DFT results

| crystal | space group | method | result |
|---|---|---|---|
| Ti2SiGe3 | P3m1 | HSE06 | V/N 24 Å^3/atom |
| Zr2TaSe4Te2 | C2/m | r²SCAN | electronic density of states near the Fermi level (within about 0.4 eV) 0.396 states/eV per atom; max. Γ phonon freq. (computed cell) 247.1 1/cm |
| Mg4IrRhGe2 | P-6m2 | PBEsol | lowest optical-branch frequency at the BZ center (negative for an imaginary mode) 81.73 1/cm; phonon-limited in-plane resistivity ρab at 300 K 8.396 uOhm cm; electron-phonon coupling parameter 0.256; electronic MFP λe (T = 300 K) 13.74 nm |
| MgCu3 | I4/mmm | r²SCAN | V/N 13 Å^3/atom |